## parallel bilayer of GaSe-type InTe in AbbA BccB stacking, stacking listed bottom to top, anions in uppercase
optB86b-vdW results
remark: not checked against measurements
Ev vs. top-surface vacuum level: -5.237 eV
conduction band edge with respect to the vacuum level above the slab: -4.260 eV

## a-SiO2 surface at a coverage of 4.1 OH/nm², band of the O-H stretch of weakly hydrogen-bonded OH bonded to Si (one mode per cell) at the reacting site after the step O-H* + O-MoOCl3* → (O)2MoOCl2* + HCl (earlier: MoOCl4 binds at O-H and loses Cl as HCl), simulation cell of 1.5 nm²
DFT-PBEsol results
remark: not checked against measurements; one small patch, and a learned potential made the glass; another conformer than in r2SCAN+rVV10; the product may have lower forms; rough, from few k-points
per-cell infrared absorption intensity summed over x and y in the surface plane: 470 km/mol

## single zirconium atom on the (100) face of palladium
transition-state theory on PBEsol results
remark: the same calculation in r2SCAN+rVV10 missed its lab check on barriers; the prefactor is assumed, and may be tenfold off
rate per path of the adatom exchange mechanism with a surface-layer atom at 25 °C: 300 s⁻¹
rate per path of the adatom exchange mechanism with a surface-layer atom at 100 °C: 31000 s⁻¹
rate per path of the adatom exchange mechanism with a surface-layer atom at 250 °C: 6e+06 s⁻¹
rate per path of the adatom exchange mechanism with a surface-layer atom at 400 °C: 1.1e+08 s⁻¹

## amorphous In-Zn mixed oxide with a molar In-to-Zn ratio of 5:1, O atom (bonded to 2 In and 2 Zn at 2.03 to 2.25 Å) (the lower in coupling of 2 such), quenched structure 5, no defects
HSE06 on r2SCAN geometries results
remark: such values missed their lab check; a learned potential made the glass
C_Q (e²qQ/h) of ¹⁷O: 2.42 MHz

## loss of CO from Mn(CF3)(CO)5 to give Mn(CF3)(CO)4 in the gas phase
r2SCAN-D4//ωB97X-D3(BJ) results
remark: not checked against measurements
BDE at 0 K: 1.67 eV

## amorphous In-Ga oxide (In:Ga = 1:2), Ga atom (bonded to 5 O; 2.56 Å from the defect) at an O vacancy holding one H (charge -1; as H on metal; the missing O was bonded to 1 In and 2 Ga; nearest metals Ga at 1.5 Å, In at 1.6 Å, Ga at 2.3 Å, Ga at 3.3 Å and In at 3.4 Å)
DFT-r2SCAN results
remark: such values missed their lab check; a learned potential made the glass; metals trap two of the electrons, and in HSE06 such forms are almost never as stable as charge +1
⁷¹Ga NMR quadrupolar coupling parameter C_Q: -13.2 MHz
ηQ: 0.51

## amorphous In-Ga mixed oxide with a molar In-to-Ga ratio of 2:1, O atom (bonded to 1 In and 2 Ga; 3.13 Å from the defect) at interstitial H (charge -1; as H on metal; nearest metals In at 1.9 Å, In at 2.3 Å, Ga at 3.0 Å, Ga at 3.1 Å and In at 3.2 Å)
DFT-r2SCAN results
remark: not checked against measurements; a learned potential made the glass; usually not the lowest form at this charge; without the cell's charged background, about 0.2 eV higher per unit of positive charge; with the core hole its sign may differ
initial-state ΔBE(O 1s) vs. the O mean in the defect-free film: -0.53 eV
ΔEB(O 1s, initial state) with respect to the same site in the defect-free cell: -0.18 eV

## m-phase HfO2(001) contacted on both sides by TaN(001), C on O's site (2.2 Å into the monoclinic HfO2(001) from the electrode's outer plane; nearest its centre are C at 0.0 Å, Ta at 1.9 Å and Hf at 2.2 Å) in a stack
PBEsol on r2SCAN geometries results
remark: atoms' shifts narrowly missed their lab check; one small model of the interface; the stack has a lower, rebuilt form
defect-induced initial-state Ta 4f core-level shift for one atom 1.9 Å from the defect center: -0.69 eV
defect-induced chemical shift of the hafnium 4f binding energy (initial state, one atom, lower-valued of 2 environments at 2.2 Å from the defect centre): -0.53 eV
initial-state contribution to the defect-induced Hf 4f binding-energy shift ΔEB of an individual atom 2.2 Å from the defect center (algebraically higher of 2 distinct shifts at that distance): -0.37 eV
defect-induced initial-state Hf 4f core-level shift for one atom 2.4 Å from the defect center: -0.07 eV
defect-induced initial-state O 1s core-level shift for one atom 2.6 Å from the defect center: -0.10 eV
defect-induced initial-state O 1s core-level shift for one atom 2.7 Å from the defect center: -0.15 eV

## post-reaction complex of the ligand exchange GaF3 + SiCl(CH3)3 → GaClF2 + SiF(CH3)3 in the gas phase, singlet state
PBE0-D3(BJ)//ωB97X-D3(BJ) results
remark: not checked against measurements
enthalpy at 298 K with respect to the infinitely separated reactants: -146.9 kJ mol⁻¹

## amorphous-phase In2O3, O atom (bonded to 4 In; 3.62 Å from the defect) at interstitial H (charge +1; as a hydroxyl; nearest metals In at 2.4 Å, In at 2.6 Å, In at 2.7 Å, In at 2.9 Å and In at 3.0 Å)
DFT-r2SCAN results
remark: not checked against measurements; a learned potential made the glass; without the cell's charged background, about 0.2 eV higher per unit of positive charge; with the core hole its sign may differ
initial-state ΔBE(O 1s) vs. the O mean in the defect-free film: -0.21 eV
ΔEB(O 1s, initial state) with respect to the same site in the defect-free cell: 0.17 eV

## hydroxylated Al2O3(0001) of the α phase, with 15.3 bridging OH groups per nm², reaction OH* + N2H4 → NHNH2* + H2O (surface group's replacement), simulation cell of area 1.37 nm²
r2SCAN+rVV10 results
top of the slab's occupied states referenced to vacuum before the step: -5.57 eV
E_LUMO − E_vac of the slab before reaction: -0.59 eV
out-of-plane dipole moment change per cell from the starting surface to the transition state (outward positive): 0.52 e Å

## rutile TiO2 (space group P42/mnm), Ce on Ti's site
DFT-HSE06 results
remark: a charge may not be stable; a further charge may be stable; not checked against measurements
only stable charge state q: 0.00 e

## gas-phase reaction Ru(Me-amd)3 + H2O → Ru(OH)(Me-amd)2 + HMe-amd, Me-amd: N,N'-dimethylacetamidinato
transition-state theory on ωB97M(2)//PBE0-D3(BJ) results
remark: not checked against measurements; the saddle lies below the separated products; the barrier from the reactants' complex may be much higher
lg(k′/s⁻¹) at 200 °C and 100 Pa coreactant partial pressure, pseudo-first-order: -1.9
lg(k′/s⁻¹) at 300 °C and 100 Pa coreactant partial pressure, pseudo-first-order: 0.2
lg(k′/s⁻¹) at 400 °C and 100 Pa coreactant partial pressure, pseudo-first-order: 0.6

## amorphous In-Ga-Zn oxide (In:Ga:Zn = 1:4:1), In atom (with a share of the trapped electrons; neighbours O at 2.10, 2.14, 2.21 and 2.57 Å; nearest metal Ga at 2.67 Å; 1.56 Å from the defect) at an O vacancy with one H 2.0 Å away (charge -1; as H on metal; the missing O was bonded to 1 In and 2 Ga; the metals nearest to the vacant site are Ga at 1.5 Å, In at 1.6 Å, Ga at 2.3 Å, Ga at 3.3 Å and Zn at 3.6 Å)
DFT-r2SCAN results
remark: such values missed their lab check, which had only other elements; a learned potential made the glass; metals trap two of the electrons, and in HSE06 such forms are almost never as stable as charge +1
¹¹⁵In NMR quadrupolar coupling parameter C_Q: -292 MHz
ηQ: 0.45

## neutral complex [Pt(C2O4)(OH)2(H2O)2] in water, octahedral, singlet, ligand bound by 2 carboxyl O; ligand, in any protonation state: oxalate
B3LYP-D4/C-PCM with no outer waters results
shortest platinum–carboxyl oxygen bond length: 1.982 angstrom
maximum bond length d(Pt–O) to the ligand's carboxyl oxygen: 2.048 angstrom
length of the shortest Pt–OH bond: 1.954 angstrom
maximum Pt–OH bond distance: 1.979 angstrom
length of the shortest Pt–OH₂ bond: 2.063 angstrom
maximum Pt–O distance to coordinated water: 2.107 angstrom

## H diffusion along the Σ3 (112)[1-10] symmetric tilt grain boundary in bcc W
RPBE results
remark: the same calculation in r2SCAN missed its lab check
substitutional H energy relative to the most stable H site there: 2.24 eV
energy difference between interstitial H and the most stable state of H there: 0.00 eV

## HfSiO4 (space group I41/amd), vanadium (V, which isn't a vacancy) on Hf's site, with the pure elements as reservoirs
DFT-HSE06 results
remark: a hybrid suits this metal reservoir poorly; not checked against measurements
defect formation energy with EF halfway between the VBM and CBM: 4.15 eV
most stable charge state with the Fermi level at midgap: -1 e
formation energy in the +1 charge state with the Fermi level at the valence band maximum: 4.10 eV
formation energy in the 0 charge state with the Fermi level at the valence band maximum: 5.23 eV
formation energy in the -1 charge state with the Fermi level at the valence band maximum: 7.77 eV
formation energy in the -2 charge state with the Fermi level at the valence band maximum: 12.93 eV

## aminated monoclinic HfO2(001) slab with 3.8 NH2 and 3.8 OH per nm², both in bridge sites, Hf atom (bonded to 4 Cl, and to O and N of the surface) of intact adsorbed HfCl4, surface coverage 0.95 nm⁻²
r2SCAN+rVV10 results
remark: the surface is metastable, as it has a lower form
shortest Hf–Cl bond: 2.35 angstrom
Hf-Cl bond length (max): 2.48 angstrom
Hf(adsorbate)-O(surface) bond distance: 2.05 angstrom
Hf(adsorbate)-N(surface) bond distance: 2.59 angstrom
height h above the top non-H atom of the adsorbate-free slab: 1.6 angstrom

## a free-standing (0001) film of 10 cation layers cut from wurtzite (P63mc) GaN, 2×2 cell, with 1 × (N³⁻ added on the positive face and N³⁻ taken off on the negative face) per 35 Å² cell
r2SCAN+rVV10 results
remark: not checked against measurements
mean bond distance from N to its 3 nearest-neighbor cations at the surface the polarization points toward: 1.99 angstrom
average Bader charge on N atoms bonded to 3 cations at the positively polarized surface: -1.38 e
mean bond distance from N to its 4 nearest-neighbor cations at the surface the polarization points toward: 1.97 angstrom
average Bader charge on N atoms bonded to 4 cations at the positively polarized surface: -1.58 e

## Si dangling bond (backed by three O) with added O near the interface of SiO2 on Si(110), within non-crystalline SiO2, 4.3 Å from interface no. 2
DFT-r2SCAN results
remark: one site in one model; the site was built around H, so may be tight; a lower structure may be missing; not checked against measurements
energy released on binding a free O atom, with the defect in charge state 0 both before and after: 5.35 eV
binding energy relative to an isolated O atom with the Fermi level at the Si valence band maximum (positive = bound): 4.97 eV
binding energy Eb with respect to a free O atom (EF at Si mid-gap, Eb > 0 if bound): 5.73 eV
binding energy Eb with respect to a free O atom (EF at the Si CBM, Eb > 0 if bound): 6.27 eV

## organosilicate glass (SiCOH) with one methyl group to each Si (modelled as Si22C22O33H66), reaction Si-O + CH3OH → Si-OCH3 + H-O of one molecule with one Si-O bond, at one 1.63 Å bond picked for a low product, with the attacked Si bonded to 4 O, and the leaving O to 2 Si at an angle of 128° to the bond
r2SCAN on r2SCAN+rVV10 geometries results
remark: not checked against measurements; the glass is a bond-switching model
E(pre-reaction complex) − E(empty glass) − E(free molecule): 0.25 eV

## m-ZrO2, beryllium-on-zirconium substitution
DFT-HSE06 results
remark: this charge state isn't settled
off-centre displacement of the Be atom at charge +2: 1.12 angstrom

## InP (space group F-43m), interstitial copper at the 90° Shockley partial with an phosphorus core, Burgers vector 1/6⟨112⟩, line along ⟨110⟩, glide plane (111), core structure: glide set, with the double-period reconstruction, one defect per 16.7 Å of line
DFT-r2SCAN results
remark: this method missed its lab check in Si; includes the potential of a charged line, which depends on the cell
binding energy to the dislocation (positive = attractive) at a Fermi level 0.49 eV above the VBM: 0.45 eV
binding energy to the dislocation (positive = attractive) at a Fermi level 1.03 eV above the VBM: 1.62 eV

## V_O in amorphous In-Ga-Zn-O (In:Ga:Zn = 5:1:6 at. ratio), site-averaged (3 sites), O site coordinated by 1 In + 3 Zn
DFT-HSE06 results
remark: a learned potential made the glass; not checked against measurements
lowest single-hop vacancy migration barrier, charge +2: 0.48 eV

## surface decomposition of NH3* to NH2* + H* on the Al termination of NiAl(100)
RPBE//rev-vdW-DF2 results
remark: not checked against measurements
energy of reaction with all species adsorbed separately: -0.87 eV

## Ti5Si3 (0001) surface (space group P63/mcm), Mn5Si3-type structure, 15.3 Å slab, relaxed in the 1×1 cell, cut between atomic planes 1.28 Å apart, with Ti outermost on one side and Ti and Si on the other, on the side cut with Ti and Si outermost, for the outermost Si atom
DFT-r2SCAN results
remark: r2SCAN probably overstates the clean faces' magnetism
atomic displacement along the outward surface normal from the bulk-truncated position: 0.00 angstrom
in-plane displacement from the bulk position: 0.03 angstrom
QTAIM atomic charge: -1.55 e
minimum Si-Ti distance: 2.541 angstrom
local magnetic moment: 0.03 Bohr magnetons

## AlN, carbon–titanium defect pair (C_{N}–Ti_{Al}), charge -1, spin 1/2, about Cs symmetry, nucleus: Al with 1 C at 1.89 Å and 3 N at 1.90 to 1.91 Å, 3.14 Å from the atom with the most spin, mean of 2 alike
r2SCAN on HSE06 geometries results
e²qQ/h of ²⁷Al: -7.44 MHz
Voronoi spin population of the atom: 0.003 electrons

## heavily rhenium-doped ZnO (P63mc, 2.78% of the zinc replaced, 1.2×10²¹ dopant atoms/cm³), neutral-dopant supercell, cell held at the pristine r2SCAN lattice, point symmetry 1 at the site, spin-orbit coupling omitted
LAK on r2SCAN geometries results
remark: not checked against measurements; another form is close in energy, and other methods may prefer it
theoretical mean energy of the second-lowest majority-spin impurity band in the gap above the valence band edge: 1.04 eV
theoretical second-lowest majority-spin in-gap impurity band bottom above the VBM: 0.66 eV
theoretical upper edge of the second-lowest majority-spin in-gap impurity band relative to the VBM: 1.19 eV
occupancy of the second-lowest majority-spin band of impurity states in the forbidden gap: 100 %
Re-projected weight of the second-lowest majority-spin impurity band within the bandgap: 52 %
fraction of the second-lowest majority-spin in-gap impurity band localized on the neighbors of Re: 23 %

## the gas-phase insertion B(CH3)3 + GeH2 → CH3B(CH3)GeH2CH3
r2SCAN-D4//ωB97X-D3(BJ) results
ΔHr(T = 298 K): -141.0 kJ mol⁻¹

## bare (110) face of GaP, reaction SbH3(g) → SbH2* + H* (dissociative adsorption; SbH2 goes to the Ga atom and H to the P atom) at two bonded surface atoms (bare Ga and bare P), simulation cell of area 1.25 nm²
r2SCAN+rVV10 results
remark: its k-points omit Γ, so the gap may be too wide
theoretical band gap of the thin slab before the reaction step (surface states included): 1.87 eV
theoretical energy gap of the thin slab including surface states at the reaction's saddle point: 1.89 eV
theoretical HOMO–LUMO gap of the thin slab with adsorbed reaction products (including surface states): 1.86 eV

## F on O's site in amorphous Ga-Zn oxide (Ga:Zn = 1:2), at an O site originally bonded to Ga at 1.77 Å, Zn at 1.90 Å, Zn at 1.96 Å
HSE06 (relaxed in HSE06) results
remark: a learned potential made the glass; not checked against measurements; one site in one model
reaction energy for filling the oxygen vacancy with ½F2 (charge state 0 → +1, Fermi level at the CBM, negative if favorable): -3.74 eV
reaction energy for filling the oxygen vacancy with ½F2 (charge state +2 → +1, Fermi level at the CBM, negative if favorable): -5.33 eV

## amorphous In-Zn mixed oxide with a molar In-to-Zn ratio of 1:2, H atom (neighbours Zn at 1.62 Å (which has 3 O), Zn at 1.94 Å (4 O); nearest O at 2.39 and 2.67 Å) at an O vacancy holding one H (charge -1; as H on metal; the missing O was bonded to 2 In and 2 Zn; nearest metals In at 1.9 Å, Zn at 2.1 Å, Zn at 2.1 Å, In at 2.2 Å and Zn at 3.5 Å)
HSE06 on r2SCAN geometries results
remark: such values missed their lab check, which had only other elements; a learned potential made the glass; it may ionize in a larger cell; metals trap two of the electrons, and in HSE06 such forms are almost never as stable as charge +1
²H quadrupole coupling C_Q (eQV_zz/h): 0.066 MHz
ηQ: 0.02